First-principles data

As on N's site next to interstitial N in wurtzite GaN (P63mc) (net spin 1 μB at charge +2 and 0 μB at charge +1) was studied in HISS + one-dimensional multiphonon theory with HSE06 coupling (remark: it has rearranged away from the named sites; one charge is never the lowest (negative U); the pair isn't bound at some charges; from an extrapolated curve; such values missed their lab check badly, and real capture can be far faster), where its direct NMP hole capture cross section, 300 K, charge state +1 equals 1.3e-20 cm².
Sn$_\text{Y}$ in cubic yttrium sesquioxide (Y site with 6 O ligands, mean bond length 2.28 Å, net spin moment 1 μB when the charge is 0 and 0 μB when it is -1) was studied in r2SCAN + one-dimensional multiphonon theory with HSE06 coupling (remark: one charge is never the lowest (negative U); the host also self-traps holes; other routes probably dominate; depends on where the coupling is taken; such values missed their lab check badly, and real capture can be far faster), where its direct NMP hole capture cross section, 300 K, charge state -1 equals 2.7e-19 cm².
A nearest-neighbor Au$_\text{Si}$–Sn$_\text{Si}$ pair in c-elemental silicon (total spin moment of 2 μB in the +1 charge state and 1 μB in the 0 charge state) was studied in r2SCAN + one-dimensional multiphonon theory with HSE06 coupling (remark: the spin is unsure; a lower electronic state was found; from an extrapolated curve; such values missed their lab check badly, and real capture can be far faster), where its direct NMP hole capture cross section, 300 K, charge state 0 equals 2.4e-14 cm².
Within HISS + one-dimensional multiphonon theory with HSE06 coupling, Al$_\text{i}$ in alpha-aluminum(III) oxide (R-3c) (total spin moment of 1 μB in the +2 charge state and 0 μB in the +1 charge state) (remark: one charge is never the lowest (negative U); from an extrapolated curve; near or past the s-wave limit, so it only shows fast capture; such values missed their lab check badly, and real capture can be far faster) is found to have a σ$_{n}$ (direct multiphonon, 300 K, q = +2) of 1.6e-12 cm².
Within HSE06 + one-dimensional multiphonon theory, Ir on Ga's site in zinc-blende GaP (F-43m) (net spin 1 μB at charge +1 and 0 μB at charge 0) (remark: the spin is unsure; such values missed their lab check badly, and real capture can be far faster) is found to have a direct NMP hole capture cross section, 300 K, charge state 0 of 8.9e-17 cm², a direct NMP hole capture cross section, 150 K, charge state 0 of 9.2e-18 cm², a direct NMP hole capture cross section, 450 K, charge state 0 of 3e-16 cm², a hole capture coefficient C$_{p}$ at 300 K by direct multiphonon capture, initial charge state 0 of 1.3e-09 cm³/s and an apparent activation energy E$_{σ}$ for hole capture at charge 0, from the cross-section near 300 K of 0.08 eV.
Within HSE06 + one-dimensional multiphonon theory, Zn$_\text{Ti}$ in rutile titanium(IV) oxide (total spin moment of 1 μB in the -1 charge state and 0 μB in the -2 charge state) (remark: one charge is never the lowest (negative U); depends on the cell's size; other routes probably dominate; such values missed their lab check badly, and real capture can be far faster) is found to have a σ$_{n}$ (direct multiphonon, 300 K, q = -1) of 6e-24 cm², a σ$_{n}$ (direct multiphonon, 450 K, q = -1) of 4.9e-23 cm², a direct multiphonon rate coefficient for electron capture at T = 300 K into the defect with initial charge q = -1 of 7.4e-17 cm³/s and an E$_{a}$ of the electron capture cross section around 300 K, defect initially in charge state -1 of 0.12 eV.
Within r2SCAN + one-dimensional multiphonon theory with HSE06 coupling, a nearest-neighbor C$_\text{O}$–Si$_\text{Hf}$ pair in monoclinic hafnium(IV) oxide (O site with 4 Hf ligands, mean bond length 2.20 Å, net spin moment 1 μB when the charge is -1 and 0 μB when it is -2) (remark: one charge is never the lowest (negative U); such values missed their lab check badly, and real capture can be far faster) is found to have a σ$_{n}$ (direct multiphonon, 300 K, q = -1) of 5e-19 cm².
Within HISS + one-dimensional multiphonon theory with HSE06 coupling, a nearest-neighbor Mg$_\text{Hf}$–H$_\text{i}$ pair in hafnium zirconate (Pc) (total spin moment of 1 μB in the +2 charge state and 0 μB in the +1 charge state, with a metastable structure in the +1 charge state) (remark: the host also self-traps holes; such values missed their lab check badly, and real capture can be far faster) is found to have a direct NMP hole capture cross section, 300 K, charge state +1 of 1.1e-16 cm².
Within HSE06 + one-dimensional multiphonon theory, a nearest-neighbor Ga$_\text{In}$–v$_\text{In}$ pair in bixbyite diindium trioxide (at In sites with 6 O neighbors (average 2.19 Å) and 6 O neighbors (average 2.19 Å), spin moment 1 μB in the -2 charge state and 0 μB in the -3 charge state, with the -3 charge state in a metastable structure) (remark: one charge is never the lowest (negative U); the carrier changes its orbital on the way; the host also self-traps holes; from an extrapolated curve; other routes probably dominate; such values missed their lab check badly, and real capture can be far faster) is found to have a direct NMP hole capture cross section, 300 K, charge state -3 of 8.8e-16 cm², a direct NMP hole capture cross section, 150 K, charge state -3 of 3.1e-16 cm², a direct NMP hole capture cross section, 450 K, charge state -3 of 2.3e-15 cm², a hole capture coefficient C$_{p}$ at 300 K by direct multiphonon capture, initial charge state -3 of 4.6e-09 cm³/s and an apparent activation energy E$_{σ}$ for hole capture at charge -3, from the cross-section near 300 K of 0.06 eV.
Within r2SCAN + one-dimensional multiphonon theory with HSE06 coupling, a nearest-neighbor F$_\text{C}$–v$_\text{C}$ pair in 4H-carborundum (kk configuration on C sites, total magnetic moment 1 μ_B for q = +2 and 0 μ_B for q = +1, metastable configuration for q = +1) (remark: such values missed their lab check badly, and real capture can be far faster) is found to have a direct NMP hole capture cross section, 300 K, charge state +1 of 7.8e-19 cm².
Within DD-r2SCAN + one-dimensional multiphonon theory with HSE06 coupling, Y on Sn's site in rutile SnO2 (P42/mnm) (net spin 2 μB at charge +1 and 1 μB at charge 0) (remark: from an extrapolated curve; other routes probably dominate; such values missed their lab check badly, and real capture can be far faster) is found to have a σ$_{n}$ (direct multiphonon, 300 K, q = +1) of 2.9e-24 cm².
Within r2SCAN + one-dimensional multiphonon theory with HSE06 coupling, a nearest-neighbor As$_\text{Si}$–Zr$_\text{Si}$ pair in quartz (silicon(IV) oxide) (P3$_{2}$21) (total spin moment of 1 μB in the 0 charge state and 0 μB in the -1 charge state) (remark: one charge is never the lowest (negative U); from an extrapolated curve; other routes probably dominate; such values missed their lab check badly, and real capture can be far faster) is found to have a direct NMP hole capture cross section, 300 K, charge state -1 of 1.3e-16 cm².
Within DD-r2SCAN + one-dimensional multiphonon theory with HSE06 coupling, As on Al's site in wurtzite AlN (P63mc) (net spin 0 μB at charge 0 and 1 μB at charge -1) (remark: one charge is never the lowest (negative U); the carrier changes its orbital on the way; from an extrapolated curve; depends on where the coupling is taken; such values missed their lab check badly, and real capture can be far faster) is found to have a σ$_{n}$ (direct multiphonon, 300 K, q = 0) of 8.6e-15 cm².
Within r2SCAN + one-dimensional multiphonon theory with HSE06 coupling, Se$_\text{O}$ in monoclinic zirconium(IV) oxide (4-coordinate O site, mean O–Zr bond length 2.21 Å, spin-only moments 0 μB (charge +4) and 1 μB (charge +3), charge +3 in a higher-lying local minimum) (remark: it has rearranged away from the named sites; one charge is never the lowest (negative U); the carrier changes its orbital on the way; from an extrapolated curve; near or past the s-wave limit, so it only shows fast capture; such values missed their lab check badly, and real capture can be far faster) is found to have a σ$_{n}$ (direct multiphonon, 300 K, q = +4) of 1.1e-13 cm².
Mg on Si's site next to Si on N's site in β-Si3N4 (P63/m) (on the N site with 3 Si neighbours at a mean 1.74 Å, net spin 0 μB at charge +3 and 1 μB at charge +2) was studied in r2SCAN + one-dimensional multiphonon theory with HSE06 coupling (remark: it has rearranged away from the named sites; one vibration describes it poorly; the repulsion is overstated; such values missed their lab check badly, and real capture can be far faster), where its direct NMP hole capture cross section, 300 K, charge state +2 equals 1.9e-24 cm².
Zr on Ga's site next to a vacancy of O in beta-Ga2O3 (C2/m) (on the Ga site with 6 O neighbours at a mean 2.00 Å and the O site with 3 Ga neighbours at a mean 1.87 Å, net spin 1 μB at charge +2 and 0 μB at charge +1, in a metastable form at charge +2) was studied in DD-r2SCAN + one-dimensional multiphonon theory with HSE06 coupling (remark: one charge is never the lowest (negative U); the pair isn't bound at some charges; other routes probably dominate; such values missed their lab check badly, and real capture can be far faster), where its σ$_{n}$ (direct multiphonon, 300 K, q = +2) equals 6.4e-18 cm².